With DFT (r2SCAN), we obtain for H$_{3}$O$_{13}$SbTe$_{3}$ (R3m, rhombohedral) a crystallographic density D$_{x}$ of 4.64 g cm⁻³, an energy relative to competing phases of -1 meV/atom and a cohesive energy of 3.71 eV atom⁻¹.